Computed values

crystal, space group, measured, method, remark, ΔE_f [eV per atom]
Hg1 Pb2 S2 Se1, "P3m1, no. 156", -, DFT (PBE), -, -0.4
Ca1 Ga2 Ti2, "P4/nmm, no. 129", -, DFT (PBEsol), -, -0.1
ordered Ga0.4Al0.6As0.8Sb0.2, "R3m, no. 160", -, PET-OMat-S+D3(BJ) (machine-learned potential), -, -0.3
C1 Ge4 Pb1 Si4, "R3m, no. 160", -, PET-OMat-S (machine-learned potential), doubtful: it includes the strain energy of another functional's geometry, 0.4
Hf1 Pt2 Se6, "P-3m1, no. 164", -, r2SCAN+rVV10, doubtful: it includes the strain energy of another functional's geometry, -0.8
B1 In1 N2, "P3m1, no. 156", -, PET-OMAD-S (machine-learned potential), -, 0.1
Ag1 Al3 Fe1 Ni3, "P4mm, no. 99", -, DFT (PBE), -, -0.4
rock-salt strontium sulphide, "Fm-3m, no. 225", formation enthalpy -472.4 kJ/mol (298 K), r2SCAN meta-GGA, -, -2.5
TiSeTe, P-3m1, -, RPBE, doubtful: it includes the strain energy of another functional's geometry, -0.7
Ge2 Hf1 N4, "Pm, no. 6", -, PET-OMat-S (machine-learned potential), -, -0.5
WHf2SiO8, Pm, -, DFT (PBEsol), -, -2.8
ordered Sr0.5Ca0.5TiO3, "Fm-3m, no. 225", -, MACE-MPA-0 (machine-learned potential), -, -3.3